Within optB88-vdW//rev-vdW-DF2, the reaction of adsorbed H₂O with adsorbed O to form 2 adsorbed OH on silicon-terminated TaSi₂(101̄2) (remark: not checked against measurements; the surface itself rearranges) is found to have a surface reaction energy ΔE, each adsorbate in its own cell of -0.23 eV.
a single As-for-Nb substitution 3.3 Å under the terminating Si plane of NbSi₂(101̄2) was studied in r2SCAN+rVV10 on rescaled rev-vdW-DF2 geometries (remark: the same calculation in rev-vdW-DF2 missed its lab check on pure metals; metastable, as a structure with a displaced host atom lies lower), where its As-on-Nb defect formation energy E_f (chemical potentials: gas-phase AsH₃ − 3/2 H₂ for As, elemental solid for Nb) equals 3.68 eV.
Within LAK + Landauer transport, the Σ9 CSL boundary in fcc Cu (asymmetric tilt, (552)/(1̄1̄2) planes, [11̄0] axis) (remark: the same calculation in r2SCAN missed its lab check; may depend on the cell's size; the boundary changed form in its last relaxation) is found to have a RA product of 0.192 fΩ m², an average electron reflection coefficient, incident from the (552) grain of 18.7 %, an average electron reflection coefficient, incident from the (1̄1̄2) grain of 17.1 % and a Landauer conductance per unit area of 0.9333 ×10¹⁵ S/m².
the gas-phase reaction [In(vinyl)3]2 → 2 In(vinyl)3 was studied in a collision-limit estimate on PBE0-D3(BJ) (remark: not checked against measurements), where its log10 of an upper bound on the high-pressure rate constant in s⁻¹ at 200 °C equals 10.3, its log10 of an upper bound on the high-pressure rate constant in s⁻¹ at 300 °C equals 11.8 and its log10 of an upper bound on the high-pressure rate constant in s⁻¹ at 400 °C equals 12.8.
Within transition-state theory on ωB97M-V//r2SCAN+rVV10, benzotriazole adsorbed on amorphous Al2O3 with 7.2 OH per nm² (1.11 nm² cell) (remark: not checked against measurements; includes a surface proton's move; one patch of a glass that a learned potential made; the slab has a lower form) is found to have a molecular desorption activation energy from the local Arrhenius slope at 250 °C of 1.41 eV, a log10 of the rate constant for non-dissociative desorption in s⁻¹ at 150 °C of 1.6, a log10 of the rate constant for non-dissociative desorption in s⁻¹ at 250 °C of 4.8, a log10 of the rate constant for non-dissociative desorption in s⁻¹ at 350 °C of 7.0 and a log10 of the rate constant for non-dissociative desorption in s⁻¹ at 450 °C of 8.6.
Within r2SCAN, a Zn atom (bonded to 4 O; 3.62 Å from the defect) at an O vacancy (charge 0; the missing O was bonded to 2 In and 2 Zn; nearest metals In at 1.4 Å, Zn at 2.1 Å, In at 2.7 Å, Zn at 3.2 Å and Zn at 3.3 Å) in indium zinc oxide (amorphous, 1 In per 3 Zn) (remark: not checked against measurements; a learned potential made the glass; includes a lasting rearrangement of the glass; with the core hole its sign may differ) is found to have a Zn 1s binding energy shift in the initial-state approximation, relative to the Zn mean in the pristine film of -0.04 eV and an initial-state contribution to the Zn 1s binding energy shift, referenced to the same atom with no defect present of -0.03 eV.
Within DD-PBE0 on HSE06 geometries, substitutional Ta in diamond cubic silicon (charge 0, spin 1/2, about D2d symmetry, nucleus: Si with 4 Si at 2.35 to 2.36 Å, 5.98 Å from the atom with the most spin, mean of 8 alike) (remark: the isotropic part lacks core polarization) is found to have an isotropic hyperfine constant a(²⁹Si) of -0.86 MHz and a ²⁹Si dipolar hyperfine coupling T (A∥ = a_iso + 2T) of -0.35 MHz.
Within RPBE//rev-vdW-DF2, the reaction Ti(N(CH3)2)(NH)* → Ti(N(CH3)2)N* + H* on N/Ti-terminated TiN(100) (remark: this method puts whole depositions too far uphill) is found to have a surface reaction energy ΔE, each adsorbate in its own cell of 0.85 eV.
Within rev-vdW-DF2, the band of the skeletal bend at Mo bonded to Cl and four O (mixed with the Zn-O stretch of O bonded to Mo and Zn; the higher in wavenumber of 2 such; one mode per cell) at the reacting site after the step O-H* + MoO2Cl2 → O-MoO2Cl* + HCl on hydroxylated wurtzite ZnO(0001) (5.6 bridging OH/nm²) (simulation cell of 1.1 nm²) (remark: not checked against measurements; the slab has an unscreened polarization field; the product may have lower forms) is found to have an IR band intensity per simulation cell (electric field along the surface normal) of 0.8 km/mol.
Within ωB97M-V//r2SCAN+rVV10, HfCl₄(ads) on bare β-phase Si₃N₄(101̄0) (coverage 0.76 per nm², reacted: split into HfCl2 (on N and Si) and 2 × Cl (on Si), 2 Hf-Cl bonds opened) (remark: not checked against measurements; other products may be lower) is found to have a reactive adsorption energy relative to the gas-phase molecule (negative = exothermic) of -6.55 eV.
S at the O position in quartz (silica) [P3₂21] (charge +1, spin 1/2, about C1 symmetry, nucleus: O with 2 Si at 1.62 Å, 2.93 Å from the atom with the most spin) was studied in HSE06, where its isotropic hyperfine parameter a for ¹⁷O equals -9.36 MHz, its anisotropic ¹⁷O hyperfine coupling constant b (A∥ = a + 2b) equals -3.70 MHz, its ¹⁷O NQCC equals -5.27 MHz, its EFG asymmetry (Vxx − Vyy)/Vzz equals 0.26, its spin density integrated over the atom's Voronoi cell equals 0.022 electrons and its s-projected spin magnetization within the atom's PAW sphere equals 0.001 electrons.
Within ωB97X-D3(BJ), gaseous BH(OH2)⁻ (doublet, in loosely held pieces, anion of: aquahydridoboron) (remark: more diffuse functions might bind the anion more) is found to have a ZPE of 0.626 eV, a lowest harmonic wavenumber ν̃_min of 59 1/cm and a harmonic wavenumber of the highest-frequency mode of 4283 1/cm.
Within ωB97M-V/SMD//B3LYP-D4, Si–O bond cleavage in Si(OSiH₃)(OH)₂-OSiH₃ (a cluster model of SiO₂) by HF₂⁻ in aqueous solution (3 extra explicit H2O, [etchant] = 1 M, associative pathway) (remark: this method missed its lab check; the vibrations don't confirm a saddle) is found to have an electronic energy of TS2 (H transfer) relative to the separated reactants of -42.0 kJ/mol.
an Li atom dissolved interstitially in amorphous MgSiO₃ (charge state +1, averaged over cells) was studied in HSE06 on r2SCAN geometries (remark: not checked against measurements; a learned potential made the glass), where its effective migration barrier over 10 Å, measured from the lowest site equals 1.47 eV.
Within LAK, hexagonal Zr₅ZnSb₃ [P6₃/mcm] (after r2SCAN structural relaxation) is found to have a (ρ₀λ)_a, constant mean free path of 31.6 ×10⁻¹⁶ Ω m², a ρλ along the c axis at constant λ of 25.6 ×10⁻¹⁶ Ω m² and a ρλ (constant λ, from direction-averaged σ) of 29.3 ×10⁻¹⁶ Ω m².
Within r2SCAN+rVV10, NH3 adsorbed on AlN(0001), with NH2 on three in four of the top Al atoms and NH3 on the rest (1.00 intact molecules per nm²) (remark: the slab has an unscreened polarization field) is found to have a shortest N-H···N hydrogen bond length, from surface H to acceptor N of 2.38 Å and a maximum adsorption-induced N–H bond length change of 0.000 Å.
Within PBE0-D3(BJ)/SMD//B3LYP-D4 with 12 explicit outer waters, the aqueous complexation of [In(C₂O₄)(H₂O)₄]⁺ by C₂O₄²⁻ yielding [In(C₂O₄)₂(H₂O)₂]⁻ + 2 H₂O (ligand, in any protonation state: oxalate) (remark: the same calculation in ωB97M-V/SMD missed its lab check; the method's mean absolute error on like measurements is 2.2 log units) is found to have a log₁₀ K_bind (25 °C) of 3.5.
Within HSE06, a W–vacancy defect pair (W(Hf)–V(Zr)) in monoclinic HfZrO₄ (HZO) [Pc] (chemically ordered alloy, most stable configuration at every charge state) (remark: the supercell may bias an open shell's anisotropy; not checked against measurements) is found to have a ΔE_form at ε_vol = -1.5% (hydrostatic), q = -4, EF at VBM of 148 meV, a ΔE_form at ε_vol = +1.5% (hydrostatic), q = -4, EF at VBM of -153 meV, a ΔE_form (-2% biaxial strain, (001) plane, q = -4, EF at VBM) of -20 meV, a ΔE_form (+2% biaxial strain, (001) plane, q = -4, EF at VBM) of -170 meV, a ΔEf (q = -4, EF = E_VBM) at -1% strain under uniaxial stress along [100] of -72 meV and a ΔEf (q = -4, EF = E_VBM) at +1% strain under uniaxial stress along [100] of 52 meV.
Within r2SCAN, a Ga atom (bonded to 4 O; 3.95 Å from the defect) at an O vacancy (charge 0; the missing O was bonded to 3 In and 1 Ga; nearest metals In at 1.4 Å, Ga at 2.1 Å, In at 2.3 Å, In at 2.6 Å and Zn at 3.3 Å) in a-InGaZnO (In:Ga:Zn = 3:2:1) (remark: such values missed their lab check; a learned potential made the glass; it may ionize in a larger cell) is found to have a ⁷¹Ga quadrupole coupling C_Q (eQV_zz/h) of 24.9 MHz and an electric-field-gradient (EFG) asymmetry η of 0.41.
gaseous Si(NH2)⁻ (triplet, anion of: amidosilicon) was studied in ωB97X-D3(BJ) (remark: a ground state's spin is unsure; the ion is at best metastable), where its ZPE equals 0.656 eV.
AlBr₃* on γ-TiAl(110) with Al termination was studied in optB88-vdW//rev-vdW-DF2 (remark: the same calculation in rev-vdW-DF2 missed its lab check), where its chemisorption or physisorption energy (negative if bound) equals -2.10 eV and its energy of formation from Al(s), HBr(g) and H₂(g) equals -5.36 eV.
interstitial H near the interface of Si3N4 on Si(001) (1.3 Å into the amorphous Si3N4 from interface 2, bonded to 1 N at charge +1, bonded to 1 Si at charge -1) was studied in r2SCAN (remark: one site in one model; one charge is only metastable; a lower state of another sort isn't counted; the defect moves or rebonds away from this site; its depth differs with its charge; the same calculation in HSE06 missed its lab check), where its E(0/-1) − EV, with EV of Si equals -0.26 eV.
tetragonal (P42/nmc) HfO₂ doped with 6.25 at.% Si (cation basis) (-3% biaxial strain relative to the polar phase's (111) plane, lowest-energy orientation for this phase, one Hf₃₀Si₂O₆₄ SQS cell) was studied in r2SCAN (remark: not checked against measurements; the tetragonal cell is distorted, and is tetragonal only on average), where its average ion-clamped dielectric constant ε∞ equals 4.55.
A Zn atom (neighbours O at 1.97, 2.00, 2.09 and 2.19 Å; H at 1.82 Å; nearest metal In at 3.02 Å; 1.82 Å from the defect) at an O vacancy holding two H (charge 0; as two H on metals; the missing O was bonded to 1 In and 3 Zn; nearest metals Zn at 1.9 Å, Zn at 1.9 Å, In at 2.1 Å, Zn at 2.2 Å and In at 3.6 Å) in a-InGaZnO (In:Ga:Zn = 5:1:6) was studied in HSE06 on r2SCAN geometries (remark: such values missed their lab check; a learned potential made the glass), where its ⁶⁷Zn C_Q equals 23.8 MHz and its electric-field-gradient (EFG) asymmetry η equals 0.58.
Within r2SCAN+rVV10, Sn-substituted perovskite BaTiO₃ (3 Sn on Ti sites per 8 formula units) (stress-free monoclinic Cm structure, one SQS configuration) (remark: not checked against measurements) is found to have a maximum displacement of oxygen atoms from their ideal sites of 0.08 Å.
The reaction Mo(C6H6)2 → C12H11Mo* + H* (by C-H scission) at a full inhibitor layer of acetic acid (bound by AcOH → C2H3O2* + ½ H2; 7.4 per nm²) on bare W(110) (1.48 nm² cell) was studied in optB88-vdW//r2SCAN+rVV10 (remark: not checked against measurements; from a constrained structure, not a true saddle; the inhibitors move aside, over an unknown barrier), where its activation energy Ea referenced to the adsorbed state equals 7.12 eV.
Within HSE06 ΔSCF on HSE06+D3(BJ) geometries, a Hf atom (bonded to 6 O at 2.02 to 2.46 Å; 2.1 Å from the defect's centre; 2.0 Å into the amorphous HfO2 from the interface) at an O dangling bond (backed by one Hf) (charge -1; 2.0 Å into the amorphous HfO2 from the interface) in a stack of HfO₂ (amorphous) on MoS₂ (monolayer) (remark: atoms' shifts narrowly missed their lab check; one small model of the interface; the frozen core made Hf's shifts 21% too large in test molecules) is found to have a change in the same atom's Hf 4f binding energy on introducing the defect of -0.21 eV.
the oxidation of the Ge–Si bond in the SiGe cluster model GeH(SiH₃)(OH)-SiH₃ by HO₂⁻ in water (microsolvated by 3 additional H2O, c(etchant) = 1 mol/L, oxidation in multiple steps) was studied in ωB97M-V/C-PCM//B3LYP-D4 (remark: this method missed its lab check; the vibrations don't confirm a saddle), where its Gibbs free energy of the first transition state (Si-O bond formation) relative to the separated reactants at 25 °C equals 24.4 kJ/mol.
Within r2SCAN-D4/SMD//B3LYP-D4, the aqueous reaction HF + Y(OH)2(OHf(OH)3)(H2O) → HfF(OH)3 + Y(OH)3(H2O) (undissociated molecules at 1 mol/L in pure water, no explicit solvent) (remark: checked against only a few measurements; the continuum hydrates HF too weakly) is found to have a reaction Gibbs energy ΔrG at 25 °C of -41.5 kJ/mol.
the SiF(a) → F(a) + Si(a) dissociation step on the Mo(111) facet was studied in harmonic transition-state theory on rev-vdW-DF2 (remark: this method missed its lab check on barriers), where its log10(kf/s⁻¹) at 200 °C equals 11.0, its log10(kf/s⁻¹) at 300 °C equals 11.2, its log10(kf/s⁻¹) at 400 °C equals 11.3 and its log10 of the reverse rate coefficient in s⁻¹ per surface site at 300 °C, for unit coverages of the reacting species equals 7.2.
Within HSE06, interstitial O in monoclinic HfO2 [P21/c] (net spin 1 μB at charge -1 and 0 μB at charge -2) (remark: one charge is never the lowest (negative U); such values missed their lab check) is found to have an E(q = -1, Req of q = -2) − E(q = -1, Req of q = -1) of 1.55 eV, a Huang–Rhys S of the final charge state -1 after a vertical transition at the geometry of charge state -2 of 54, an effective vibrational energy ħΩ of the charge -1 state along the -1/-2 configuration coordinate of 25 meV, an E(q = -2, Req of q = -1) − E(q = -2, Req of q = -2) of 1.92 eV, a Huang–Rhys S of the final charge state -2 after a vertical transition at the geometry of charge state -1 of 63 and an effective vibrational energy ħΩ of the charge -2 state along the -1/-2 configuration coordinate of 27 meV.
Within r2SCAN-D4//rev-vdW-DF2, the sublimation Al2(tBu)2(NEtMe)2Cl2(s) → Al2(tBu)2(NEtMe)2Cl2(g) (crystalline molecular solid, P4̄21c symmetry, primitive-cell Z = 4) (remark: the same calculation in rev-vdW-DF2 missed its lab check on differences between like compounds) is found to have an energy of sublimation in the static-lattice approximation of 109.0 kJ/mol, a sublimation enthalpy at 298 K from the static energy with a −2RT correction of 104.0 kJ/mol and a DFT-D4 dispersion term in the electronic sublimation energy of 68.7 kJ/mol.